First-principles data

formula  symmetry  system  theory  work function [eV]
Co2NiSi6  P-3m1  (10-10) surface plane, 13.1 Å thin film  DFT-LDA  5.1